Computed values

crystal, symmetry, functional, remark, formation energy [eV per atom]
WCo3In2, P4/mmm, LAK, doubtful: it includes the strain energy of another functional's geometry, 0.5
Ge5Si3C6, Cm, DFT-HSE06, -, 0.5
Nb₃Mo₂WB₆, C2, DFT-r2SCAN, -, -0.7
MgAg₂Zn₃, P6/mmm, PET-OMat-S (machine-learned potential), -, -0.1
carbon dioxide, Pna2₁, PBEsol+D3, -, -1.2
In₂Al₂N₃As, Pm, DFT-r2SCAN, -, -0.3
K₂AlTlI₆, R3, DFT-PBEsol, -, -1.1
Rb₂HOBr, P2₁/m, DFT-HSE06, -, -1.6